First-principles data

thortveitite (scandium disilicate), p-type carriers by HSE06 with spin–orbit coupling -> maximum S²σ/τ at room temperature 14 ×10¹⁰ W/(m K² s), maximum S²σ/τ at 600 K 25 ×10¹⁰ W/(m K² s), maximum S²σ/τ at 900 K 27 ×10¹⁰ W/(m K² s)
trigonal CuYSeS [P3m1, trigonal] by HSE06 -> ion-clamped dielectric constant 7.04, RI 2.65, birefringence Δn 0.080, normal-incidence reflectance below the band gap 0.205, electronic contribution to the polarizability 13.9 Å³ per formula unit
tetragonal gadolinium vanadate [I41/amd, tetragonal] by HSE06 -> ion-clamped dielectric constant 3.83, RI 1.96, birefringence Δn 0.183, normal-incidence reflectance below the band gap 0.105, electronic contribution to the polarizability 9.56 Å³ per formula unit
orthorhombic GaZn2O2N [Cmc21, orthorhombic], p-type carriers by HSE06 with spin–orbit coupling -> thermopower at room temperature for a doping level of 1e+18 cm⁻³ 626 uV/K, thermopower at room temperature for a doping level of 1e+19 cm⁻³ 428 uV/K, thermopower at room temperature for a doping level of 1e+20 cm⁻³ 236 uV/K, thermopower at room temperature for a doping level of 1e+21 cm⁻³ 90 uV/K
rhombohedral SnNb3P6O24 [R3, rhombohedral] by r2SCAN -> formation energy relative to the convex hull 0.0 meV/atom, E_coh 5.78 eV/atom, crystal density 3.31 g/cm3, formation energy per atom including spin-orbit coupling -2.516 eV/atom
orthorhombic PdZnMgO4 [Imma, orthorhombic] by HSE06 -> ion-clamped dielectric constant 5.15, RI 2.27, birefringence Δn 0.438, normal-incidence reflectance below the band gap 0.151, electronic contribution to the polarizability 10.5 Å³ per formula unit
orthorhombic SnAu2S3 [Cmc21, orthorhombic] by HSE06 with spin–orbit coupling -> intrinsic electrical conductivity divided by the relaxation time at 900 K 4.5e-05 ×10¹⁸ per Ω m s
beta-niobium oxyphosphate [Pnma, orthorhombic] by r2SCAN -> enthalpy of formation -2.69 eV/atom
tetragonal zinc thiogallate [P-42m, tetragonal] by r2SCAN -> conduction-band Fröhlich electron–phonon coupling constant 0.628, polaronic binding energy of a conduction electron 24 meV, electron-polaron mass m_pol 0.26 mₑ, Fröhlich α (holes) 1.34, binding energy of the hole polaron 52 meV, m* (hole polaron) 1.0 mₑ
trigonal ZnAgYF6 [P-31c, trigonal], p-type carriers by r²SCAN with spin–orbit coupling (remark: The holes are so heavy that they may hop rather than move in bands, which the calculation assumes) -> thermopower at 600 K for a doping level of 1e+18 cm⁻³ 853 uV/K, thermopower at 600 K for a doping level of 1e+19 cm⁻³ 654 uV/K, thermopower at 600 K for a doping level of 1e+20 cm⁻³ 456 uV/K, thermopower at 600 K for a doping level of 1e+21 cm⁻³ 256 uV/K
monoclinic strontium tellurite [P21/c, monoclinic], p-type carriers by HSE06 with spin–orbit coupling -> maximum S²σ/τ at room temperature 15 ×10¹⁰ W/(m K² s), maximum S²σ/τ at 600 K 19 ×10¹⁰ W/(m K² s), maximum S²σ/τ at 900 K 18 ×10¹⁰ W/(m K² s)
ThAg2P2 [P-3m1], at 300 K by r2SCAN -> phonon frequency below which 50% of the heat is carried for a grain size of 100 nm 59 1/cm, phonon frequency below which 90% of the heat is carried for a grain size of 100 nm 120 1/cm